Computed values

crystal  system  theory  remark  energy relative to the average O site (charge +1) [eV]
interstitial H in amorphous In-Ge oxide (In:Ge = 5:1)  mean over O sites bonded to 3 In + 1 Ge  r2SCAN meta-GGA  a learned potential made the glass; not checked against measurements  0.28